When MnFe₂PtNi₈ (P4mm) is calculated with PET-OMat-S (machine-learned potential), the atomic volume is 11.5 Å³ per atom.